r2SCAN+rVV10 run on gallium(III) sulfide [P21] finished: self-trapped hole (STH) binding energy = 0.19 eV, self-trapped hole level depth = 0.58 eV
r2SCAN run on Ni2Pt2As5 [P-6m2] finished: density = 9.55 g/cm³, ΔE vs. competing phases = 196 meV per atom, cohesive energy (E_coh) = 4.17 eV per atom, electronic DOS g(EF) = 0.45 per eV per atom
r2SCAN run on W4Al [R-3m] finished: density = 16.18 g/cm³, cohesive energy (E_coh) = 7.10 eV per atom, electronic DOS g(EF) = 0.448 per eV per atom
r2SCAN run on Co7Al4Te2 [P4mm] finished: density = 7.11 g/cm³, ΔE vs. competing phases = 117 meV per atom, cohesive energy (E_coh) = 4.25 eV per atom, electronic DOS g(EF) = 0.37 per eV per atom
r2SCAN+rVV10 run on Re4As6S3 [R3m] finished: density = 8.86 g/cm³, ΔE vs. competing phases = -27 meV per atom, cohesive energy (E_coh) = 4.87 eV per atom
r2SCAN run on NiPd4Cu [P-3m1] finished: calculated Eg = 0.00 eV
r2SCAN+rVV10 run on radium nitrate [P-1] finished: average volume per atom = 14.7 A^3/atom
r2SCAN run on Y2AgAlO5 [P-6m2] finished: average volume per atom = 13.8 A^3/atom
r2SCAN run on LaMoB4 [Pbam] finished: net magnetization = 0.00 μB per atom
PBEsol run on cubic titanium trialuminide(221) finished: E_surf = 1.44 J m-2
r2SCAN+U run on Zn11Fe6Ti6O32 [C2/m] finished: elastic shear modulus = 66 GPa, Young's modulus = 176 GPa
r2SCAN run on Sr4La2Bi2Mg3NiTa4O24 [P-1] finished: K0 = 127 GPa